First-principles data

DFT (LDA) predicts that ZrSiC2 (P3m1) (+0.8% biaxial strain in the (0001) plane) has a reciprocal of the direction-averaged inverse hole effective mass of 1.220 m_0.
DFT-PBEsol gives CoFe$_6$Ni$_5$ (P4/mmm) a ΔH$_f$ of -0.03 eV per atom.
DFT-PBE gives a freestanding sheet of ordered GaSe$_{0.5}$S$_{0.5}$ (biaxial in-plane strain ε = +2%) (remark: doubtful) an electron affinity (EA) of 4.21 eV.
DFT-HSE06 predicts that Li$_5$O$_5$Ta (C2/m) (uniaxial [100] strain of +1.6%, laterally clamped) has a computed band gap of 5.23 eV.
MACE-MPA-0 (machine-learned potential) predicts that Co$_2$Ni$_3$Pt$_3$ (Pmmm) has a min. optical phonon freq. at Γ (imag. as negative) of 91.17 cm^-1.
LDA+SOC gives ZrAg2 (I4/mmm) a near-Fermi-level density of states (DOS, window half-width ≈ 0.2 eV) of 0.538 states/eV per atom and an average Fermi velocity of 2.521 10⁵ m/s.
DFT-r2SCAN predicts that Ga$_3$InP$_3$Sb (Pmm2) (-1.2% [100] uniaxial strain) (remark: doubtful: so small a gap may close between the k-points) has a computed band gap of 0.06 eV.
r2SCAN+D3(BJ) predicts that beta-Ge3N4 (P63/m) has a computed smallest direct gap of 2.747 eV.
vdW-DF-cx gives ordered Sc$_{0.5}$Al$_{0.5}$N (R$\bar{3}$m) (+2% (11$\bar{2}$0) biaxial strain) (remark: without LO-TO splitting) a highest Γ-point phonon frequency of 655 cm^-1.
PBE+D3 predicts that ordered Al$_{0.5}$Ga$_{0.5}$N (P4/mmm) has a mean atomic volume of 9.0 Å³ per atom.
DFT-PBE predicts that Al$_5$CuRu$_2$ (Pmm2) has a ΔH$_f$ of -0.43 eV per atom.
r2SCAN+rVV10 predicts that ordered TiSi$_{0.5}$Ge$_{0.5}$ (C2/m) (-3.6% (001) biaxial strain) has a near-Fermi-level density of states (DOS, window half-width ≈ 0.2 eV) of 0.456 states/eV per atom and an average Fermi velocity of 3.695 10⁵ m/s.